| Crystal | Symmetry | Theory | Remark | Result |
|---|---|---|---|---|
| Al2As3In2Sb | Cm | PBEsol | - | shear modulus (VRH average) 30.00 GPa; isotropic Young's modulus in the Voigt–Reuss–Hill (VRH) scheme 76.90 GPa; Voigt-Reuss-Hill Poisson ratio ν_VRH 0.282; Vickers hardness (empirical model) 4.529 GPa; polycrystalline longitudinal elastic wave velocity vl 4.499 km s⁻¹ |
| ScNiSn | F-43m | MACE-MPA-0 (machine-learned potential) | - | shear modulus (VRH average) 33.14 GPa; isotropic Young's modulus in the Voigt–Reuss–Hill (VRH) scheme 87.81 GPa; elastic constant C11 136.7 GPa; elastic constant C12 56.88 GPa; elastic constant C44 29.28 GPa; Voigt-Reuss-Hill Poisson ratio ν_VRH 0.325 |
| InAlS3 | Cmc21 | BEEF-vdW | - | shear modulus (VRH average) 15.26 GPa; isotropic Young's modulus in the Voigt–Reuss–Hill (VRH) scheme 39.06 GPa; Voigt-Reuss-Hill Poisson ratio ν_VRH 0.280 |
| N4NbV2Zr | P4/mmm | SevenNet-0 (machine-learned potential) | not the ground state | shear modulus (VRH average) 54.15 GPa; isotropic Young's modulus in the Voigt–Reuss–Hill (VRH) scheme 154.1 GPa; elastic constant C11 403.8 GPa; elastic constant C12 347.3 GPa; elastic constant C13 212.4 GPa; elastic constant C33 683.5 GPa |
| Nb2O8SiSr | C2/m | SevenNet-0 (machine-learned potential) | - | shear modulus (VRH average) 29.09 GPa; isotropic Young's modulus in the Voigt–Reuss–Hill (VRH) scheme 74.84 GPa; Voigt-Reuss-Hill Poisson ratio ν_VRH 0.286; polycrystalline longitudinal elastic wave velocity vl 4.979 km s⁻¹; aggregate shear-wave velocity VS 2.725 km s⁻¹; Debye characteristic temperature from elastic data 365.4 K |
| CSb2Ti6 | P-62m | SevenNet-l3i5 (machine-learned potential) | - | shear modulus (VRH average) 51.88 GPa; isotropic Young's modulus in the Voigt–Reuss–Hill (VRH) scheme 138.6 GPa; elastic constant C11 206.3 GPa; elastic constant C12 132.5 GPa; elastic constant C13 108.8 GPa; elastic constant C33 166.9 GPa |
| CoV5 | Cmmm | SevenNet-l3i5 (machine-learned potential) | - | shear modulus (VRH average) 50.70 GPa; isotropic Young's modulus in the Voigt–Reuss–Hill (VRH) scheme 140.3 GPa; Voigt-Reuss-Hill Poisson ratio ν_VRH 0.384; polycrystalline longitudinal elastic wave velocity vl 6.315 km s⁻¹; aggregate shear-wave velocity VS 2.746 km s⁻¹; Debye characteristic temperature from elastic data 393.6 K |
| CuLa2OsSi6 | Amm2 | PET-OMAD-S (machine-learned potential) | - | shear modulus (VRH average) 42.26 GPa; isotropic Young's modulus in the Voigt–Reuss–Hill (VRH) scheme 112.0 GPa; highest Γ-point phonon frequency of the simulation cell 391.8 1/cm; formation energy referenced to the I4mm phases of LaCuSi3 and LaOsSi3 -30.49 meV atom⁻¹; Voigt-Reuss-Hill Poisson ratio ν_VRH 0.325; polycrystalline longitudinal elastic wave velocity vl 4.943 km s⁻¹ |
| Li5Zn4 | P-3m1 | MACE-MPA-0 (machine-learned potential) | - | shear modulus (VRH average) 24.17 GPa; isotropic Young's modulus in the Voigt–Reuss–Hill (VRH) scheme 59.62 GPa; elastic constant C11 85.90 GPa; elastic constant C12 22.66 GPa; elastic constant C13 11.73 GPa; elastic constant C33 73.69 GPa |
| Ca2LaLu | P4mm | HSE06 | - | shear modulus (VRH average) 12.29 GPa; isotropic Young's modulus in the Voigt–Reuss–Hill (VRH) scheme 31.23 GPa; elastic constant C11 43.49 GPa; elastic constant C12 4.82 GPa; elastic constant C13 19.81 GPa; elastic constant C33 28.10 GPa |
| Cs3FO4S | P-43m | PBEsol+D4 | - | shear modulus (VRH average) 12.33 GPa; isotropic Young's modulus in the Voigt–Reuss–Hill (VRH) scheme 32.33 GPa; elastic constant C11 44.71 GPa; elastic constant C12 20.33 GPa; elastic constant C44 12.43 GPa |
| FeHf2Mn3 | R-3m | HSE06 | doubtful | shear modulus (VRH average) 75.36 GPa; isotropic Young's modulus in the Voigt–Reuss–Hill (VRH) scheme 181.7 GPa; elastic constant C11 214.0 GPa; elastic constant C12 63.79 GPa; elastic constant C13 37.90 GPa; elastic constant C33 218.7 GPa |
| CoSiTi4 | I422 | MACE-MPA-0 (machine-learned potential) | - | shear modulus (VRH average) 42.74 GPa; isotropic Young's modulus in the Voigt–Reuss–Hill (VRH) scheme 117.0 GPa; elastic constant C11 212.0 GPa; elastic constant C12 151.6 GPa; elastic constant C13 105.5 GPa; elastic constant C33 197.5 GPa |
| BaBiCaSi | Pmmm | PET-OMAD-S (machine-learned potential) | - | shear modulus (VRH average) 27.54 GPa; isotropic Young's modulus in the Voigt–Reuss–Hill (VRH) scheme 66.52 GPa; Voigt-Reuss-Hill Poisson ratio ν_VRH 0.207; polycrystalline longitudinal elastic wave velocity vl 3.592 km s⁻¹; aggregate shear-wave velocity VS 2.182 km s⁻¹; Debye characteristic temperature from elastic data 231.7 K |
| CoSm3Sn | Pm-3m | PET-OMat-S (machine-learned potential) | - | shear modulus (VRH average) 20.83 GPa; isotropic Young's modulus in the Voigt–Reuss–Hill (VRH) scheme 54.66 GPa; elastic constant C11 74.56 GPa; elastic constant C12 35.48 GPa; elastic constant C44 21.74 GPa; Voigt-Reuss-Hill Poisson ratio ν_VRH 0.312 |
| CsS2Sc | P6_3/mmc | PET-OMAD-S+D3(BJ) (machine-learned potential) | - | shear modulus (VRH average) 34.12 GPa; isotropic Young's modulus in the Voigt–Reuss–Hill (VRH) scheme 85.13 GPa; elastic constant C11 94.38 GPa; elastic constant C12 33.44 GPa; elastic constant C13 31.92 GPa; elastic constant C33 125.5 GPa |
| MgAgAsO4 | Cmcm | MACE-MPA-0+D3(BJ) (machine-learned potential) | - | shear modulus (VRH average) 29.93 GPa; isotropic Young's modulus in the Voigt–Reuss–Hill (VRH) scheme 82.05 GPa; Voigt-Reuss-Hill Poisson ratio ν_VRH 0.371; polycrystalline longitudinal elastic wave velocity vl 5.276 km s⁻¹; aggregate shear-wave velocity VS 2.390 km s⁻¹; Debye characteristic temperature from elastic data 347.8 K |
| Au2CsK2P2Rb | Pm | PBEsol | - | shear modulus (VRH average) 7.97 GPa; isotropic Young's modulus in the Voigt–Reuss–Hill (VRH) scheme 21.33 GPa; highest Γ-point phonon frequency of the simulation cell 312.5 1/cm; formation energy referenced to the Pm phases of Cs3RbAu2P2 and K3RbAu2P2 10.41 meV atom⁻¹; Voigt-Reuss-Hill Poisson ratio ν_VRH 0.338; polycrystalline longitudinal elastic wave velocity vl 2.493 km s⁻¹ |
| GeSSc2 | R-3m | PET-MAD-S 1.6 (machine-learned potential) | - | shear modulus (VRH average) 48.91 GPa; isotropic Young's modulus in the Voigt–Reuss–Hill (VRH) scheme 122.0 GPa; elastic constant C11 135.1 GPa; elastic constant C12 37.44 GPa; elastic constant C13 62.93 GPa; elastic constant C33 127.6 GPa |
| F6HfMg | Fm-3m | LDA | - | shear modulus (VRH average) 41.64 GPa; isotropic Young's modulus in the Voigt–Reuss–Hill (VRH) scheme 108.4 GPa; elastic constant C11 227.7 GPa; elastic constant C12 22.54 GPa; elastic constant C44 20.39 GPa |
| As4BaNa4Sr3 | P-43m | PBEsol | - | shear modulus (VRH average) 15.44 GPa; isotropic Young's modulus in the Voigt–Reuss–Hill (VRH) scheme 39.63 GPa; highest Γ-point phonon frequency of the simulation cell 184.0 1/cm; formation energy referenced to the F-43m phases of NaSrAs and NaBaAs 4.050 meV atom⁻¹; Voigt-Reuss-Hill Poisson ratio ν_VRH 0.283; polycrystalline longitudinal elastic wave velocity vl 3.812 km s⁻¹ |
| Cu3IrY4 | Im-3m | PET-OMAD-S (machine-learned potential) | - | shear modulus (VRH average) 38.90 GPa; isotropic Young's modulus in the Voigt–Reuss–Hill (VRH) scheme 101.7 GPa; highest Γ-point phonon frequency of the simulation cell 182.4 1/cm; formation energy referenced to the Pm-3m phases of YIr and YCu -33.20 meV atom⁻¹; Voigt-Reuss-Hill Poisson ratio ν_VRH 0.307; polycrystalline longitudinal elastic wave velocity vl 4.247 km s⁻¹ |
| AlGaIn6P8 | R3m | PET-OMAD-S (machine-learned potential) | - | shear modulus (VRH average) 32.62 GPa; isotropic Young's modulus in the Voigt–Reuss–Hill (VRH) scheme 84.47 GPa; elastic constant C11 118.0 GPa; elastic constant C12 46.66 GPa; elastic constant C13 39.82 GPa; elastic constant C33 129.2 GPa |
| CaPt3Sc2 | P4/mmm | PET-OMat-S (machine-learned potential) | - | shear modulus (VRH average) 33.41 GPa; isotropic Young's modulus in the Voigt–Reuss–Hill (VRH) scheme 89.89 GPa; elastic constant C11 127.5 GPa; elastic constant C12 85.06 GPa; elastic constant C13 76.39 GPa; elastic constant C33 141.8 GPa |